DFT results

Within VASP (PBEsol, Makov-Payne), threefold-coordinated oxygen vacancy adjacent to Si and Sc in ZrO₂ at Δμ(O) = −3 eV is found to have a relaxation energy E_rel of the first electron of 0.993 eV, an optical trap depth of the first electron of 1.27 eV, a correlation energy U of the defect center of -0.551 eV and a binding energy Eb of 1.59 eV.

Within VASP (PBEsol, Makov-Payne), a 4-coordinated vacancy neighboring one dopant atom in Sn-doped polar HfO₂ for Δμ(O) = −2 eV is found to have a relaxation energy E_rel of the first electron of 1.29 eV, an optical trap depth of the first electron of 3.61 eV and a correlation energy U of the defect center of -0.445 eV.

Cl on a fourfold site next to Sn and Al in Y₂O₃ at a relative chemical potential Δμ(O) of −4 eV was studied in VASP (PBEsol, Makov-Payne), where its relaxation energy E_rel of the first electron equals 1.17 eV, its optical trap depth of the first electron equals 2.81 eV and its correlation energy U of the defect center equals -0.378 eV.